Simulation summary

At the RPBE on r²SCAN geometries level, Ge migration by the vacancy mechanism in RhAl [Pm-3m] (on Al's site, paired with a vacancy of Al, rich limits set by the pure elements or spontaneous vacancies, ignoring other compounds) (remark: the same calculation in r2SCAN missed its lab check; an upper bound; diffusion in real samples may be far faster) shows a Q with thermal equilibrium vacancies (Rh-rich limit) of 1.68 eV and a Q with thermal equilibrium vacancies (Al-rich limit) of 3.26 eV.